First-principles data

wurtzite-type AlN(0001) capacitor with N-terminated VN(111) electrodes at zero bias, 8-cation-layer film, NaCl-type VN coherently strained to it, single domain, atomically abrupt interfaces, polarization pointing from layer 1 to the last layer / r2SCAN+rVV10 (remark: not checked against measurements; the electrode is strained by up to 5.6%; an electrode reconstructed) / out-of-plane polar cation-anion offset in cation plane 1: 0.57 Å / out-of-plane polar cation-anion offset in cation plane 2: 0.60 Å / out-of-plane polar cation-anion offset in cation plane 3: 0.59 Å / out-of-plane polar cation-anion offset in cation plane 4: 0.59 Å / out-of-plane polar cation-anion offset in cation plane 5: 0.59 Å / out-of-plane polar cation-anion offset in cation plane 6: 0.60 Å
shorted LaNiO₃(001)/BaTiO₃(001)/LaNiO₃(001) MFM stack (tetragonal P4mm ferroelectric, NiO₂ electrode termination), 17 cation planes thick, ending in BaO, cubic perovskite LaNiO3 strained to fit the film, abrupt single-domain model, planes counted from the interface that the polarization points away from / r2SCAN+rVV10 (remark: not checked against measurements) / out-of-plane polar cation-anion offset in cation plane 1: 0.04 Å / out-of-plane polar cation-anion offset in cation plane 2: 0.07 Å / out-of-plane polar cation-anion offset in cation plane 3: 0.07 Å / out-of-plane polar cation-anion offset in cation plane 4: 0.09 Å / out-of-plane polar cation-anion offset in cation plane 5: 0.07 Å / out-of-plane polar cation-anion offset in cation plane 6: 0.09 Å
shorted SrRuO₃(001)/PbTiO₃(001)/SrRuO₃(001) MFM stack (tetragonal P4mm ferroelectric, RuO₂ electrode termination), 13 cation planes thick, ending in PbO, cubic perovskite SrRuO3 strained to fit the film, abrupt single-domain model, planes counted from the interface that the polarization points away from / r2SCAN+rVV10 (remark: not checked against measurements) / out-of-plane polar cation-anion offset in cation plane 1: 0.26 Å / out-of-plane polar cation-anion offset in cation plane 2: 0.19 Å / out-of-plane polar cation-anion offset in cation plane 3: 0.26 Å / out-of-plane polar cation-anion offset in cation plane 4: 0.21 Å / out-of-plane polar cation-anion offset in cation plane 5: 0.26 Å / out-of-plane polar cation-anion offset in cation plane 6: 0.21 Å
Ru/o-Hf₀.₅Zr₀.₅O₂/Ru stack in short circuit ((111)-oriented Pca2_1 film, (0001)-oriented metal), 6 cation planes thick, ordered alloy, hcp Ru strained to fit the film, abrupt single-domain model, polarization counted from cubic fluorite, with 1/2 H added for each outermost cation at its top interface, polarized away from the top interface, planes counted from the interface that the polarization points away from / r2SCAN+rVV10 (remark: not checked against measurements) / out-of-plane polar cation-anion offset in cation plane 1: 0.18 Å / out-of-plane polar cation-anion offset in cation plane 2: 0.19 Å / out-of-plane polar cation-anion offset in cation plane 3: 0.18 Å / out-of-plane polar cation-anion offset in cation plane 4: 0.18 Å / out-of-plane polar cation-anion offset in cation plane 5: 0.17 Å / out-of-plane polar cation-anion offset in cation plane 6: 0.22 Å
a shorted capacitor of tetragonal (P4mm) BaTiO3 (001) between RuO2-ended SrRuO3(001) electrodes, 17 cation planes thick, ending in BaO, cubic perovskite SrRuO3 strained to fit the film, abrupt single-domain model, with Sr in place of all the outermost cations at its top interface, polarized toward the top interface, planes counted from the interface that the polarization points away from / r2SCAN+rVV10 (remark: not checked against measurements) / out-of-plane polar cation-anion offset in cation plane 1: 0.03 Å / out-of-plane polar cation-anion offset in cation plane 2: 0.08 Å / out-of-plane polar cation-anion offset in cation plane 3: 0.07 Å / out-of-plane polar cation-anion offset in cation plane 4: 0.08 Å / out-of-plane polar cation-anion offset in cation plane 5: 0.07 Å / out-of-plane polar cation-anion offset in cation plane 6: 0.09 Å
short-circuited Cr/o-Hf₀.₅Zr₀.₅O₂/Cr heterostructure (polar Pca2_1 phase, all layers (111)-oriented), 6 cation planes thick, ordered alloy, bcc Cr strained to fit the film, abrupt single-domain model, polarization counted from cubic fluorite, planes counted from the interface that the polarization points away from / r2SCAN+rVV10 (remark: not checked against measurements; the electrode is strained by up to 6.0%) / out-of-plane polar cation-anion offset in cation plane 1: 0.18 Å / out-of-plane polar cation-anion offset in cation plane 2: 0.20 Å / out-of-plane polar cation-anion offset in cation plane 3: 0.19 Å / out-of-plane polar cation-anion offset in cation plane 4: 0.19 Å / out-of-plane polar cation-anion offset in cation plane 5: 0.20 Å / out-of-plane polar cation-anion offset in cation plane 6: 0.24 Å
wurtzite-type Al₀.₆₇Sc₀.₃₃N(0001) capacitor with C-terminated TaC(111) electrodes at zero bias, 8 cation layers, cation-ordered alloy with the minority species in zigzag chains, rocksalt-structured TaC strained into lattice match with the film, sharp-interface monodomain model, layers indexed from the interface at the tail of P / r2SCAN+rVV10 (remark: not checked against measurements) / out-of-plane polar cation-anion offset in cation plane 1: 0.40 Å / out-of-plane polar cation-anion offset in cation plane 2: 0.53 Å / out-of-plane polar cation-anion offset in cation plane 3: 0.52 Å / out-of-plane polar cation-anion offset in cation plane 4: 0.51 Å / out-of-plane polar cation-anion offset in cation plane 5: 0.52 Å / out-of-plane polar cation-anion offset in cation plane 6: 0.52 Å
MFM capacitor at 0 V (ferroelectric: tetragonal P4mm KNbO₃ (001), both electrodes: V (001)), 17 cation planes thick, ending in NbO2, bcc V strained to fit the film, abrupt single-domain model, planes counted from the interface that the polarization points away from / r2SCAN+rVV10 (remark: not checked against measurements; the electrode is strained by up to 5.8%) / out-of-plane polar cation-anion offset in cation plane 1: 0.11 Å / out-of-plane polar cation-anion offset in cation plane 2: 0.12 Å / out-of-plane polar cation-anion offset in cation plane 3: 0.12 Å / out-of-plane polar cation-anion offset in cation plane 4: 0.08 Å / out-of-plane polar cation-anion offset in cation plane 5: 0.12 Å / out-of-plane polar cation-anion offset in cation plane 6: 0.07 Å
a shorted capacitor of tetragonal (P4mm) BaTiO3 (001) between Ir-ended IrAl(001) electrodes, 17 cation planes thick, ending in BaO, CsCl-type IrAl strained to fit the film, abrupt single-domain model, planes counted from the interface that the polarization points away from / r2SCAN+rVV10 (remark: not checked against measurements; the electrode is strained by up to 6.2%) / out-of-plane polar cation-anion offset in cation plane 1: 0.52 Å / out-of-plane polar cation-anion offset in cation plane 2: 0.17 Å / out-of-plane polar cation-anion offset in cation plane 3: 0.18 Å / out-of-plane polar cation-anion offset in cation plane 4: 0.18 Å / out-of-plane polar cation-anion offset in cation plane 5: 0.17 Å / out-of-plane polar cation-anion offset in cation plane 6: 0.17 Å
wurtzite-type AlN(0001) capacitor with C-terminated TaC(111) electrodes at zero bias, 8-cation-layer film, NaCl-type TaC coherently strained to it, single domain, atomically abrupt interfaces, polarization pointing from layer 1 to the last layer / r2SCAN+rVV10 (remark: not checked against measurements) / out-of-plane polar cation-anion offset in cation plane 1: 0.57 Å / out-of-plane polar cation-anion offset in cation plane 2: 0.62 Å / out-of-plane polar cation-anion offset in cation plane 3: 0.61 Å / out-of-plane polar cation-anion offset in cation plane 4: 0.61 Å / out-of-plane polar cation-anion offset in cation plane 5: 0.61 Å / out-of-plane polar cation-anion offset in cation plane 6: 0.61 Å
wurtzite-type GaN(0001) capacitor with Ta-terminated TaN(111) electrodes at zero bias, 8 cation planes thick, rock-salt TaN strained to fit the film, single domain, planes counted from the interface that the polarization points away from / r2SCAN+rVV10 (remark: not checked against measurements; an interface reacted) / out-of-plane polar cation-anion offset in cation plane 1: 0.62 Å / out-of-plane polar cation-anion offset in cation plane 2: 0.63 Å / out-of-plane polar cation-anion offset in cation plane 3: 0.63 Å / out-of-plane polar cation-anion offset in cation plane 4: 0.63 Å / out-of-plane polar cation-anion offset in cation plane 5: 0.63 Å / out-of-plane polar cation-anion offset in cation plane 6: 0.63 Å
MFM capacitor at 0 V (ferroelectric: tetragonal P4mm PbTiO₃ (001), both electrodes: Pd (001)), 16 cation planes thick, ending in TiO2 below and PbO above, fcc Pd strained to fit the film, abrupt single-domain model, polarized away from the top interface, planes counted from the interface that the polarization points away from / r2SCAN+rVV10 (remark: not checked against measurements) / out-of-plane polar cation-anion offset in cation plane 1: 0.30 Å / out-of-plane polar cation-anion offset in cation plane 2: 0.14 Å / out-of-plane polar cation-anion offset in cation plane 3: 0.24 Å / out-of-plane polar cation-anion offset in cation plane 4: 0.18 Å / out-of-plane polar cation-anion offset in cation plane 5: 0.22 Å / out-of-plane polar cation-anion offset in cation plane 6: 0.18 Å